Pd at the coincidence interface of Cu(111) with Ti(0001), one solute atom per 0.66 nm², matched at 4:3 surface cells, rotated by 30°, Ti strained by -0.6% and -0.6%; DFT-PBEsol (remark: the same calculation in r2SCAN missed its lab check; an idealized interface, with no sites tried inside the Ti; the conductor would break within itself first); Rice-Wang strengthening energy per solute atom (positive = strengthening, negative = embrittling), solute remaining on the Cu surface: 0.25 eV
a-InGaZnO (In:Ga:Zn = 3:2:1), Ga atom (bonded to 5 O at 1.90 to 2.00 Å), defect-free, quenched sample 3; r2SCAN with semicore states (remark: such values missed their lab check; a learned potential made the glass); C_Q(⁷¹Ga): 21.4 MHz
interstitial H near the interface of amorphous HfO2 on amorphous SiO2, 1.8 Å into the amorphous HfO2 from interface 1, bonded to 1 O at charge +1, bonded to 2 Hf at charge -1; DFT-HSE06 (remark: one site in one model; its depth differs with its charge; this method missed its lab check); ε(+1/-1) − E_VBM, a-HfO2: 3.91 eV; E_CBM(a-HfO2) − ε(+1/-1): 1.65 eV; ε(+1/-1) − E_VBM, a-SiO2: 4.71 eV; E_CBM(a-SiO2) − ε(+1/-1): 2.76 eV
gaseous MgF, name: magnesium monofluoride; binary-encounter-Bethe (BEB) theory on G0W0 levels//ωB97X-D3(BJ) (remark: not checked against measurements); electron energy at the peak of the ionisation cross section: 66 eV
ScI3 adsorbed on the mixed aluminum/scandium-terminated (111) face of Al3Sc already covered with 10.3 hydrogen atoms per square nanometer, 1.16 nm² cell; rev-vdW-DF2; net Bader charge of the adsorbate: -0.26 e; work function shift upon adsorption: 0.72 eV; ω_max of the adsorbate (harmonic): 235 1/cm
monoclinic ZrO2 (P2_1/c, monoclinic), As(O) center, on the O site with 3 Zr neighbours at a mean 2.09 Å, net spin 1 μB at charge +6 and 0 μB at charge +5, in a metastable form at charge +6; DFT-HSE06 (remark: it has rearranged away from the named sites; one charge is never the lowest (negative U); an unsure charge correction; the host also self-traps holes; such energies were too low in their lab check); optical ionization energy (vertical) for hole detrapping from charge +6: 1.33 eV
gas-phase reaction LaCp2(SiMe3) → LaCp2 + SiMe3; a collision-limit estimate on r2SCAN-D4//PBE0-D3(BJ) (remark: not checked against measurements); upper bound on log10(k∞/s⁻¹) at 200 °C: -2.5; upper bound on log10(k∞/s⁻¹) at 300 °C: 1.5; upper bound on log10(k∞/s⁻¹) at 400 °C: 4.3
MoP (P-6m2, hexagonal), vacancy-mediated W diffusion, on Mo's site, paired with a vacancy of Mo; HSE06 on r2SCAN geometries (remark: not checked against measurements; a structure wasn't relaxed in its final electronic state; a hybrid on so coarse a k-mesh is unreliable in a metal; activation energies built on it missed their lab check); migration energy in the (001) plane: 4.55 eV; peak energy of the highest impurity–vacancy exchange step, measured from the most strongly bound impurity–vacancy pair: 4.55 eV
VN (P-6m2, hexagonal), one excess Ag atom, having taken the site of one V, which it pushed off; DFT-r2SCAN; Bader charge on Ag: 0.35 e; Ag magnetic moment: 0 μ_B; relaxation volume ΔV_rel: 24.6 Å3; minimum Ag-N distance: 1.98 angstrom; minimum Ag-V distance: 2.18 angstrom
interfacial Hf in the Mo(110)/Ta-TaN(0001) coincidence interface (Ta-terminated TaN, WC structure type), one solute atom per 1.05 nm², matched at 15:14 surface cells, rotated by 0.4°, TaN strained by 1.4% and -0.7%; DFT-r2SCAN (remark: not checked against measurements; an idealized interface, with no sites tried inside the TaN; the host has moments that may be an artifact); free-surface segregation energy of a solute from a substitutional site in bulk Mo to the TaN fracture surface (negative if bound): 0.56 eV
Rh2Si (Pnma, orthorhombic), Co2Si-type structure, axes b < a < c, in tension along [010], other stresses relaxed; DFT-r2SCAN (remark: not checked against measurements; in r2SCAN an instability sets in before the peak); ε_eng at peak tensile stress: 17.5 %
a-Ga-Zn-O (cation ratio Ga:Zn = 1:5), Zn atom (bonded to 4 O; 3.18 Å from the defect) at interstitial H (charge -1; as H on metal; nearest metals Zn at 1.6 Å, Zn at 1.7 Å, Zn at 2.8 Å, Zn at 3.1 Å and Zn at 3.2 Å); LAK on r2SCAN geometries (remark: such values missed their lab check; a learned potential made the glass; usually not the lowest form at this charge; includes a lasting rearrangement of the glass); ⁶⁷Zn quadrupole coupling constant (C_Q): -20.2 MHz
monoclinic HfO2, (Sc(Hf) + Va(O)) complex, in its lowest form at each charge; DFT-HSE06 (remark: its two charges lie on unlike sites or axes; not checked against measurements); trap level Et − Ev (+/0): 4.04 eV; ∂(ε(+1/0) − E_VBM)/∂P: -5 meV/GPa; pressure coefficient of the energy separation from the (+1/0) level up to the CBM: 5 meV/GPa
reaction AlH3(N(CH3)3)* → AlH2(N(CH3)3)* + H* on Al/Ir-terminated IrAl(110) precovered with 6.8 Cl per nm², 1.02 nm² cell; optB88-vdW//rev-vdW-DF2 (remark: the same calculation in rev-vdW-DF2 missed its lab check on clean surfaces' barriers; the saddle has no imaginary mode on a rigid slab; any barrier to entering the layer is left out); transition-state energy relative to the gas-phase reactant: -3.14 eV
Si (Fd-3m, cubic), Mo_i at the undissociated 60° dislocation core, Burgers vector 1/2⟨110⟩, line along ⟨110⟩, glide plane (111), core structure: glide set, with a 5/7 ring and its core atoms paired along the line, one defect per 15.4 Å of line; DFT-r2SCAN (remark: this method missed its lab check); binding energy to the dislocation in charge state +1 (positive = attractive): 0.52 eV
an extra Ar atom in amorphous Ta2N, in one cell, at the highest saddle of the easiest endless path, with nearby atoms Ta 2.38, Ta 2.41, Ta 2.42, N 2.52, Ta 2.56, N 2.58, N 2.73 Å away; DFT-r2SCAN (remark: a learned potential made the glass; no mode is imaginary here, as the unstable one also moves the host); frequency of the lowest of three localized Ar vibrations with the host held fixed: 184 1/cm; second-highest of the three vibrational frequencies of Ar in the frozen host: 334 1/cm; highest of the three Ar vibrational frequencies with host atoms fixed: 364 1/cm
gaseous MoCp(CO)(NO), name: carbonyl(cyclopentadienyl)(nitrosyl)molybdenum; binary-encounter-Bethe (BEB) theory on G0W0 levels//ωB97X-D3(BJ) (remark: not checked against measurements); maximum total ionisation cross section by electron impact: 24.5 Å²; electron energy at the peak of the ionisation cross section: 76 eV
a-In-Ga-O (cation ratio In:Ga = 3:1), Ga atom (bonded to 5 O; 2.56 Å from the defect) at interstitial H (charge -1; as H on metal; nearest metals Ga at 1.7 Å, In at 2.0 Å, Ga at 2.6 Å, In at 3.6 Å and Ga at 3.7 Å); LAK on r2SCAN geometries (remark: such values missed their lab check; a learned potential made the glass; usually not the lowest form at this charge); C_Q(⁷¹Ga): -27.2 MHz
isolated Ni adatom at the A step of stepped Mg(0001) (square microfacet); DFT-PBEsol (remark: the same calculation in r2SCAN+rVV10 missed its lab check on metal adatoms; the adatom is metastable, as it's lower once it enters or rearranges the surface); atomic adsorption energy at the ascending step edge, relative to the free atom (negative if bound): -4.678 eV
CoSi (P2_13, cubic), suspended (100)-oriented film, 1.1 nm in thickness,, 20 atomic layers, both faces Co/Si-terminated and cut 0.87 Å above the next Co/Si layer, with 5.2 Cl atoms/nm² adsorbed in an ordered layer on the top face, 300 K, current along the less conductive in-plane <100> axis; PBEsol on rescaled r2SCAN geometries (remark: not checked against measurements; functionals differ widely on its moments); ballistic-limit G/W (chemical potential shift Δμ = -0.2 eV): 3.23 G₀/nm; ballistic-limit G/W (chemical potential shift Δμ = -0.1 eV): 3.45 G₀/nm; ballistic-limit G/W (chemical potential shift Δμ = +0.1 eV): 3.16 G₀/nm; ballistic-limit G/W (chemical potential shift Δμ = +0.2 eV): 2.53 G₀/nm
gaseous SnCl4(PMe3), name: tetrachloro(trimethylphosphine)tin; binary-encounter-Bethe (BEB) theory on G0W0 levels//ωB97X-D3(BJ) (remark: not checked against measurements); ionization rate constant Kiz for Maxwellian electrons at Te = 2 eV: 6.8e-16 m³/s; ionization rate constant Kiz for Maxwellian electrons at Te = 3 eV: 6.1e-15 m³/s; ionization rate constant Kiz for Maxwellian electrons at Te = 5 eV: 4.2e-14 m³/s; ionization rate constant Kiz for Maxwellian electrons at Te = 10 eV: 2.2e-13 m³/s
TaP (I4_1md, tetragonal), free-standing [100] NW (diameter 1.2 nm), 24 atoms per repeat, as Ta12P12; DFT-r2SCAN (remark: magnetic here, unlike the bulk, perhaps spuriously); average bond length change upon relaxation from the ideal cut: -0.8 %
gaseous GeF(dmamp), name: (1-dimethylamino-2-methyl-2-propoxo)fluorogermanium; binary-encounter-Bethe (BEB) theory on G0W0 levels//ωB97X-D3(BJ) (remark: not checked against measurements); ionization rate constant Kiz for Maxwellian electrons at Te = 2 eV: 5.4e-16 m³/s; ionization rate constant Kiz for Maxwellian electrons at Te = 3 eV: 4.4e-15 m³/s; ionization rate constant Kiz for Maxwellian electrons at Te = 5 eV: 3e-14 m³/s; ionization rate constant Kiz for Maxwellian electrons at Te = 10 eV: 1.6e-13 m³/s
Si0.5Ge0.5(100)-p(2×2) (clean, buckled dimers), one impact of a neutral 50 eV Ar atom, incident at 30° from the normal, on a line that passes 1.60 Å from Ge 1.5 Å below the top and 0.75 Å from Ge 2.9 Å below the top, slab at 0 K, depths below the host's highest atom, negative above it; r2SCAN molecular dynamics (remark: one trajectory, not a mean); ΔPE at 26.8 fs: 15.89 eV; ΔPE at 31.3 fs: 26.15 eV; ΔPE at 49 fs: 8.94 eV; ΔPE at 72 fs: 14.29 eV; ΔPE at 103.2 fs: 19.21 eV; ΔPE at 125.8 fs: 17.42 eV